Calculated properties

Be<sub>4</sub>CrO<sub>5</sub> (P4<sub>2</sub>/mmc) | PBE+U | formation energy per atom: -2.77 eV atom⁻¹
La6N5F3 (R-3m) | r2SCAN meta-GGA | formation energy per atom: -2.28 eV atom⁻¹
Pt<sub>3</sub>Au<sub>2</sub>Ga<sub>6</sub>Al<sub>4</sub> (I4/mmm) | r2SCAN meta-GGA | formation energy per atom: -0.61 eV atom⁻¹
CaCo<sub>2</sub>SbO<sub>6</sub> (R3) | r2SCAN meta-GGA | formation energy per atom: -1.77 eV atom⁻¹
scheelite-type NaLaW<sub>2</sub>O<sub>8</sub> (I-4) | r2SCAN meta-GGA | formation energy per atom: -2.75 eV atom⁻¹
LaPd<sub>2</sub>Al<sub>2</sub> (I4/mmm) | r2SCAN meta-GGA | formation energy per atom: -0.87 eV atom⁻¹
Rb<sub>3</sub>CuO<sub>2</sub>I (Fmmm) | r2SCAN+rVV10 | formation energy per atom: -1.22 eV atom⁻¹
BaMg<sub>2</sub>Cu<sub>2</sub>Sn<sub>2</sub> (R-3m) | r2SCAN meta-GGA | formation energy per atom: -0.21 eV atom⁻¹